DFT results

r²SCAN run on an Al dangling bond (backed by three N) with Ge in place of the Al near the interface of Si3N4 on the polar faces of Al0.25Ga0.75N, 0.7 Å into the Al0.25Ga0.75N from interface 1, the metal face, (0001), of Al0.25Ga0.75N against Si3N4 (remark: one site in one model; not checked against measurements) finished: passivation reaction energy (negative if exothermic) exchanging atoms with Ge and fcc Al (Fermi level at mid-gap of Al0.25Ga0.75N) = 2.33 eV